First-principles data

[rMS-RPBEl] tetragonal Cu₂As [#129] (remark: doubtful: it includes the strain energy of another functional's geometry): formation energy = -0.01 eV/atom
[HSE06] trigonal Cs₂AgRhCl₆ [#164], ε_biax = +2% in the (10-10) plane, all other strains zero: calculated band gap = 2.62 eV
[SOGGA] tetragonal YFe₂Ga₂C [#123], biaxial ε_∥ = +3%, (001) plane: volume = 13.6 Å³/atom
[MACE-MPA-0+D3(BJ) (machine-learned potential)] InAlTe3 [C2/m]: formation energy = -0.25 eV/atom
[HSE06] orthorhombic GaAl₃Sb₃As [#25] (remark: without LO-TO splitting): highest zone-center phonon frequency = 350 cm-1
[PBEsol] monoclinic Sc₄Zr₃TiIn₄ [#12]: bulk modulus = 88 GPa
[PET-OMAD-S (machine-learned potential)] tetragonal BaAu₂P₂ [#139] (remark: without LO-TO splitting): highest zone-center phonon frequency = 325 cm-1
[r2SCAN] rhombohedral B₃Al₄P₃As₄ [#160]: calculated band gap = 0.87 eV
[SG4] orthorhombic Sr₃TaN₃ [#63] (remark: doubtful): hole mass (harmonic mean over directions) = 1.277 m_e
[HSE06] In2Ga2AlAs5 [I-4m2]: calculated band gap = 1.07 eV
[r2SCAN] Ni5Al3 [Cmmm]: density of states within about 0.2 eV of the Fermi level = 0.394 states/eV per atom
[PET-OMAD-S (machine-learned potential)] tetragonal MoCuZn₂ [#123]: lowest optical phonon at the zone centre (negative if imaginary) = 108.8 cm⁻¹
[vdW-DF-cx] trigonal TiMoS₃Se [#156], [11-20] axis strained by +2.25%, remaining dimensions unchanged: density of states within about 0.2 eV of the Fermi level = 0.377 states/eV per atom, energy relative to the unstrained cell = 5.129 meV/atom, uniaxial stress, positive in tension = 3.775 GPa
[LDA] Na2TeBr4I2 [C2/m]: mean electron effective mass = 0.72 m_e
[Stillinger-Weber (force field)] tetragonal Zn₃S₂Se [#119], biaxial ε_∥ = -1%, (100) plane: volume = 20.7 Å³/atom
[r²SCAN+rVV10] tetragonal Nb₂Ni [#140]: density of states within about 0.2 eV of the Fermi level = 1.088 states/eV per atom
[PBEsol] tetragonal LuSi₂ (lutetium disilicide) [#141]: phonon-limited resistivity at 300 K = 32.9 μΩ cm
[HSE06] rhombohedral Ga₄Al₂BAs₇ [#160] (remark: doubtful: it includes the strain energy of another functional's geometry): formation energy = -0.36 eV/atom
[r2SCAN] rhombohedral Sr₄N₂HI [#166]: calculated smallest direct gap = 2.288 eV
[HSE06] BaSrCuZn [R3m]: volume = 36.5 Å³/atom
[r²SCAN+D3(BJ)-ATM] trigonal MgCd₂S₃ [#164]: static dielectric constant = 21.7
[LDA] TiSTe [P-6m2], at 6 GPa: density of states within about 0.2 eV of the Fermi level = 0.836 states/eV per atom, largest spin moment on one atom = 0.000 μB
[PBEsol] Rb2MgCdF6 [Fm-3m]: volume = 15.1 Å³/atom
[PBEsol] tetragonal Ru₃Cu₂Al₅ [#123]: elastic constant C33 = 259.9 GPa, elastic constant C44 = 112.3 GPa, Poisson's ratio (Hill average) = 0.271, longitudinal speed of sound in a polycrystal = 6.486 km/s, transverse speed of sound in a polycrystal = 3.636 km/s, elastic Debye temperature = 511.0 K